compound & space group & system & method & remark & result \\
\hline
Li8MnO6 & R-3 & at 2.5 GPa & LDA & - & harmonic mean of the directional hole effective masses 3.673 m_e; largest atomic spin magnetic moment 2.693 Bohr magnetons \\
Y$_2$TaNbO$_8$ & C2 & - & LDA & - & harmonic mean of the directional hole effective masses 1.797 m_e \\
Ti$_2$Si$_3$C$_5$ & P3m1 & uniaxially strained by +0.8% along [1-100] & PBEsol & doubtful & harmonic mean of the directional hole effective masses 0.707 m_e \\
InGaS$_2$ & R3m & - & r2SCAN+D3(BJ)-ATM & - & harmonic mean of the directional hole effective masses 0.417 m_e \\
HfSi$_3$C$_4$ & P3m1 & - & GFN1-xTB (tight binding) & doubtful & harmonic mean of the directional hole effective masses 2.362 m_e \\
BaSrTi2O6 & P4/mmm & - & PBE & doubtful & harmonic mean of the directional hole effective masses 1.150 m_e \\
KScHf$_2$O$_6$ & Amm2 & - & revTPSS & - & harmonic mean of the directional hole effective masses 1.750 m_e \\
GeBi$_3$SbTe$_7$ & P3m1 & biaxial ε$_∥$ = -0.75%, (0001) plane & LDA & - & harmonic mean of the directional hole effective masses 0.076 m_e \\